Simulation summary

We ran r2SCAN+D3(BJ)-ATM on a neutral vacancy on the Rh sublattice in Ge₂RhYZn (I4̄m2) (25-atom cell, from the pure elements) and found that its ΔEf is 1.44 eV.

We ran r2SCAN meta-GGA on a sheet of CoO2 (R-3m) (2 layers) and found that its density of states N(E) averaged over approximately EF ± 0.2 eV is 0.640 states/eV per atom, its degree of spin polarisation around EF is -99.41 % and its maximum local spin moment is 0.703 μ_B.

We ran DFT-LDA on the CdMgTe₃Zn (100) surface (Imm2) (8.9 Å film) and found that its ionization energy is 5.59 eV.

We ran r2SCAN+SOC on a neutral Mo vacancy (site 2 of 3) in WMo3N2 (P-4m2) (24-atom cell, from the pure elements) (remark: doubtful: it includes the strain energy of another functional's geometry) and found that its ΔEf is 1.24 eV.

When Nb2Si (I4/mcm) is calculated with DFT (PBEsol), the density of states N(E) averaged over approximately EF ± 0.2 eV is 0.694 states/eV per atom.

We ran EV93 on the (010) surface of Cr4N (Fdd2) (4.6 Å film) (remark: doubtful) and found that its work function φ is 3.17 eV.

We ran AM05 on a neutral H interstitial in La2RhAl4Ge2 (C2/m) (36-atom cell, from the pure elements) (remark: doubtful: it includes the strain energy of another functional's geometry) and found that its ΔEf is -0.66 eV.

We ran HISS+SOC on a slab model of the (112̄0) surface of BaCdOS (about 8 Å thick (on the ordered crystal's own axes), with Sr for the outermost Ba) and found that its ionization energy is 6.03 eV.

We ran HISS on the F₆MnTi (001) surface (Fm3̄m) (15.8 Å film) and found that its total magnetic moment per atom is 0.62 μB/atom.

We ran r2SCAN meta-GGA on a Rb-for-K substitution in C₂KNa (Pnma) (1 in 8) and found that its a-axis lattice constant is 7.408 Å, its unit-cell edge length b is 5.484 Å, its lattice parameter c is 7.612 Å, its avg. dopant–NN distance (12 neighbors) is 3.281 Å and its change in cell volume per atom is 1.107 %.

When a Hf-for-Nb substitution in C₃Mo₂Nb₂ (C2/m) (1 in 8) is calculated with r2SCAN+SOC (remark: doubtful: it includes the strain energy of another functional's geometry), the substitutional energy is -0.95 eV.

When the (100) surface of NbPd4 (I4/m) (6.2 Å film) is calculated with HSE06 hybrid DFT, the work function φ is 4.36 eV.

We ran r2SCAN meta-GGA on Al₆CuLi₃Ni₂Y₆ (P6̄) and found that its density of states N(E) averaged over approximately EF ± 0.4 eV is 0.731 states/eV per atom.

We ran r2SCAN meta-GGA on a neutral Sn vacancy in Pd8AuSn6 (R-3) (30-atom cell) and found that its average outward relaxation of the first-neighbor shell around the defect is -0.028 Å and its largest displacement of a host atom is 0.397 Å.

We ran r2SCAN meta-GGA on a Te-for-S substitution in AgCd₂S₄Tl (I4̄2m) (1 in 16) and found that its substitutional energy is 0.54 eV.

When a slab model of the (110) surface of F₆K₂NaZn (about 9 Å thick, with Br for the outermost F) is calculated with DFT (PBEsol), the density of states N(E) averaged over approximately EF ± 0.2 eV is 0.070 states/eV per atom.

When Al₂La₄Zn (R3̄m) is calculated with PET-OMAD-S (machine-learned potential) (remark: without LO-TO splitting), the highest phonon wavenumber at q = 0 (without LO–TO splitting) is 241 cm^-1.

When the NScSnTi (101̄0) surface (P6₃mc) (13.7 Å film) is calculated with DFT-LDA, the density of states N(E) averaged over approximately EF ± 0.2 eV is 0.672 states/eV per atom.

When Ru₆VW (P6̄m2) is calculated with r2SCAN meta-GGA, the density of states N(E) averaged over approximately EF ± 0.4 eV is 1.131 states/eV per atom.

We ran MGGAC on a slab model of the (110) surface of OsSbTa (about 13 Å thick (on the ordered crystal's own axes)) and found that its ionization energy is 4.42 eV.

We ran r2SCAN meta-GGA on a neutral Al-on-Cr antisite in Al₂CrCu (P4/mmm) (32-atom cell) and found that its density of states N(E) averaged over approximately EF ± 0.4 eV is 0.425 states/eV per atom, its degree of spin polarisation around EF is 8.55 %, its cell spin magnetic moment is 18.75 μ_B and its maximum local spin moment is 2.813 μ_B.

We ran PBE0@PBE on GeSi₁₅ (Amm2) and found that its calculated largest energy gap near the Fermi level is 1.700 eV and its calculated E_LUMO − E_HOMO is 1.700 eV.

When a neutral Ga-on-Ni antisite in AlGaNiO₄ (Imma) (28-atom cell, from the pure elements) is calculated with DFT-LDA (remark: not the ground state; doubtful: it includes the strain energy of another functional's geometry), the ΔEf is -1.71 eV.

When a Mn-for-Pd substitution in AuIn₂Pd (P4/mmm) (1 in 8) is calculated with r2SCAN meta-GGA (remark: doubtful), the substitutional energy is 1.35 eV.